Simulation summary

CdPbSeTe in R3m, #160 by PET-MAD-S 1.6 (machine-learned potential) -> lowest optical phonon at the zone centre (negative if imaginary) 52.61 cm⁻¹
KLiH2Se2 in P-4m2 by GGA-PBEsol -> lowest optical phonon at the zone centre (negative if imaginary) -253.9 cm⁻¹
ordered In0.25Ga0.75Te in P3m1, #156 by PBE+D3(BJ) -> lowest optical phonon at the zone centre (negative if imaginary) 20.49 cm⁻¹
ordered GaTe0.75S0.25 in P3m1, #156, -3% biaxial strain in the (0001) plane by PET-OMat-S+D3(BJ) (machine-learned potential) -> lowest optical phonon at the zone centre (negative if imaginary) 18.60 cm⁻¹
TiO2 in P4_2/nmc, #137, on the lattice of HfO2 by GGA-PBEsol -> lowest optical phonon at the zone centre (negative if imaginary) -124.0 cm⁻¹
PbLi2O2 in P2_12_12_1, #19 by MACE-MPA-0 (machine-learned potential) -> lowest optical phonon at the zone centre (negative if imaginary) 36.62 cm⁻¹
InGaSb2 in P3m1 by PET-MAD-S 1.6+D3(BJ) (machine-learned potential) -> lowest optical phonon at the zone centre (negative if imaginary) 39.81 cm⁻¹
ScSbO4 in Cmmm, #65 by GGA-PBE -> lowest optical phonon at the zone centre (negative if imaginary) 119.0 cm⁻¹, mean electronic relative permittivity 4.574
CdI2-type MgBr2 by PBE+D3(BJ) -> lowest optical phonon at the zone centre (negative if imaginary) 93.35 cm⁻¹, mean electronic relative permittivity 3.433, long-wavelength refractive index (mean over directions) 1.853
S in P3121 by PBE+D3 -> lowest optical phonon at the zone centre (negative if imaginary) 117.6 cm⁻¹
rutile SnO2 in P42/mnm by PET-OMat-S (machine-learned potential) -> lowest optical phonon at the zone centre (negative if imaginary) -67.17 cm⁻¹
OsNi3 in I4/mmm, #139 by GGA-PBE -> lowest optical phonon at the zone centre (negative if imaginary) 168.1 cm⁻¹
Pt3N in P6_322, #182 by PET-OMat-S (machine-learned potential) -> lowest optical phonon at the zone centre (negative if imaginary) 44.66 cm⁻¹
ScSbTe3 in Immm, #71 by SevenNet-l3i5 (machine-learned potential) -> lowest optical phonon at the zone centre (negative if imaginary) -55.36 cm⁻¹
Fe2SbBr in R-3m by PET-OMat-S (machine-learned potential) -> lowest optical phonon at the zone centre (negative if imaginary) -86.23 cm⁻¹
MnCdS2 in P3m1, #156 by GGA-PBE (remark: not the ground state) -> lowest optical phonon at the zone centre (negative if imaginary) 53.06 cm⁻¹